{"formula": "Mo3 Nb1 Ta1 Ti1", "sg": "Cmm2", "xc": "PET-MAD-S 1.6 (machine-learned potential)", "atomic volume [Å3/atom]": 16.5}
{"formula": "ordered CaTe0.2Se0.8", "sg": "Immm", "xc": "LMBJ", "orientationally averaged effective hole mass (harmonic average) [mₑ]": 0.533}
{"formula": "zinc silicon nitride", "sg": "R3m", "xc": "r2SCAN", "lattice parameter a [angstrom]": 3.056, "unit cell dimension c [angstrom]": 15.56, "volumetric mass density [g/cm³]": 4.811, "mean distance to the closest neighbouring atom [angstrom]": 1.775, "minimum first-shell distance around N [angstrom]": 1.644, "distance from N to its farthest first-shell neighbor [angstrom]": 2.109}
{"formula": "ordered Ta0.5Nb0.5WP2", "sg": "P-6m2", "xc": "WC", "density of states within about 0.2 eV of the Fermi energy [states/eV per atom]": 0.442}
{"formula": "ZnSbS3", "sg": "C2/m", "xc": "rVV10", "lowest zone-center optical phonon frequency (negative if imaginary) [cm-1]": 32.20}
{"formula": "Au1 Br1 S2", "sg": "C222_1", "xc": "rVV10", "remark": "doubtful", "orientationally averaged effective hole mass (harmonic average) [mₑ]": 1.762}
{"formula": "L12 Mn3Ge", "sg": "Pm-3m", "case": "+2.4% [001] uniaxial strain, lateral dimensions fixed", "xc": "r2SCAN", "net magnetic moment μ [μB/atom]": 2.37, "lab value": "unstrained Mn3Ge (D0_22, I4/mmm): saturation moment per atom 0.23 μB (298 K, composition Mn3.4Ge)"}
{"formula": "ordered K0.5Na0.5CN", "sg": "Pmc2_1", "xc": "LDA", "calculated electronic band gap [eV]": 5.55}